Computed values

Within DFT-r2SCAN, RbLi3TiSe4 in P-43m (temperature: 600, doping: 21) is found to have a conductivity effective mass m*$_{c}$ at 600 K for an electron concentration of 10²¹ cm⁻³ of 3.71 m_0, a N$_{v}$*K* (n-type, n = 10²¹ cm⁻³, T = 600 K) of 1.0, a peak thermoelectric power factor (PF) for electrons along the most favorable axis at 600 K with a constant relaxation time of 10 fs of 21.7 μW/(cm K²), a hole conductivity effective mass at p = 10²¹ cm⁻³ and 600 K of 3.03 m_0, a Fermi surface complexity factor at a hole concentration of 10²¹ cm⁻³ and 600 K of 1.3 and a maximum p-type power factor along the best axis at 600 K (τ = 10 fs) of 26.4 μW/(cm K²).
Within DFT-r2SCAN, orthorhombic MgO$_{2}$ in Pnnm (temperature: 600, doping: 21) is found to have a conductivity effective mass m*$_{c}$ at 600 K for an electron concentration of 10²¹ cm⁻³ of 1.23 m_0, a N$_{v}$*K* (n-type, n = 10²¹ cm⁻³, T = 600 K) of 2.0, a best-to-worst-axis S²σ ratio at 600 K, at the electron concentration that maximises the best-axis S²σ of 1.9, a Fermi surface complexity factor at a hole concentration of 10²¹ cm⁻³ and 600 K of 3.7 and a p-type power factor anisotropy at 600 K (best-axis peak over worst-axis value at the same doping) of 12.7.
hexagonal NiHfS$_{2}$ in P6$_{3}$mc (temperature: 600, doping: 21) was studied in DFT-r2SCAN, where its conductivity effective mass m*$_{c}$ at 600 K for an electron concentration of 10²¹ cm⁻³ equals 1.22 m_0, its N$_{v}$*K* (n-type, n = 10²¹ cm⁻³, T = 600 K) equals 5.4, its peak thermoelectric power factor (PF) for electrons along the most favorable axis at 600 K with a constant relaxation time of 10 fs equals 73.6 μW/(cm K²), its hole conductivity effective mass at p = 10²¹ cm⁻³ and 600 K equals 0.81 m_0, its maximum p-type power factor along the best axis at 600 K (τ = 10 fs) equals 14.3 μW/(cm K²) and its two-signed Seebeck coefficient at 600 K equals -1 μV K⁻¹.
Within DFT-r2SCAN, orthorhombic TiSe$_{3}$ in Pmmn (temperature: 600, doping: 21) is found to have a conductivity effective mass m*$_{c}$ at 600 K for an electron concentration of 10²¹ cm⁻³ of 0.54 m_0, a N$_{v}$*K* (n-type, n = 10²¹ cm⁻³, T = 600 K) of 11.7, a peak thermoelectric power factor (PF) for electrons along the most favorable axis at 600 K with a constant relaxation time of 10 fs of 276.1 μW/(cm K²), a hole conductivity effective mass at p = 10²¹ cm⁻³ and 600 K of 0.96 m_0, a Fermi surface complexity factor at a hole concentration of 10²¹ cm⁻³ and 600 K of 1.7 and a maximum p-type power factor along the best axis at 600 K (τ = 10 fs) of 49.9 μW/(cm K²).
cubic RbTaCl$_{6}$ in F-43m (temperature: 600, doping: 21) was studied in DFT-r2SCAN, where its conductivity effective mass m*$_{c}$ at 600 K for an electron concentration of 10²¹ cm⁻³ equals 2.70 m_0, its N$_{v}$*K* (n-type, n = 10²¹ cm⁻³, T = 600 K) equals 2.2, its peak thermoelectric power factor (PF) for electrons along the most favorable axis at 600 K with a constant relaxation time of 10 fs equals 39.9 μW/(cm K²), its hole conductivity effective mass at p = 10²¹ cm⁻³ and 600 K equals 2.68 m_0, its Fermi surface complexity factor at a hole concentration of 10²¹ cm⁻³ and 600 K equals 2.4 and its maximum p-type power factor along the best axis at 600 K (τ = 10 fs) equals 41.6 μW/(cm K²).